CaLu₂MgO₅ [Cmcm, no. 63] | PBE | mass density: 7.08 g cm⁻³ | E_compound − E_competing phases: 68 meV atom⁻¹ | cohesive energy (E_coh): 6.18 eV/atom
BaUSb₂N [P4/nmm, no. 129] | r2SCAN (remark: the magnetic order is undecided) | magnetic moment: 0.2 μ_B/atom
KTlI₂ [C2/m, no. 12] | r2SCAN | ΔE_f: -1.2 eV/atom
TaBe2C2 [I4/mmm] | r2SCAN | mass density: 9.18 g cm⁻³ | E_compound − E_competing phases: 505 meV atom⁻¹ | cohesive energy (E_coh): 6.10 eV/atom | electronic DOS g(E_F): 0.28 per eV per atom
KLaTe2 [R-3m] | HSE06 | calculated bandgap energy: 2.2 eV
La2CdSb4 [P-4m2] | r2SCAN | ΔE_f: -0.9 eV/atom
La2NbSiN5 [Cc] | the Wannier-Mott model (on r²SCAN's masses and permittivity) (remark: by the Wannier-Mott model) | calculated excitonic binding energy entering the optical bandgap: 0.10 eV
NaBaBO₃ [C2/m, no. 12] | PBE | mass density: 4.35 g cm⁻³ | cohesive energy (E_coh): 5.61 eV/atom
(SBrF₂)(BF₄) [P1, no. 1] | r²SCAN+D4 | mean atomic volume: 17 Å³ per atom
La₃Co₂N₃ [I4/mmm, no. 139] | r2SCAN | mass density: 7.01 g cm⁻³ | E_compound − E_competing phases: 102 meV atom⁻¹ | cohesive energy (E_coh): 5.49 eV/atom | electronic DOS g(E_F): 0.26 per eV per atom
BaLa₂O₄ [Cc, no. 9] | r²SCAN+rVV10 | magnetic moment: 0.0 μ_B/atom
NaMn2P2 [P-3m1] | r2SCAN | magnetic moment: 0.0 μ_B/atom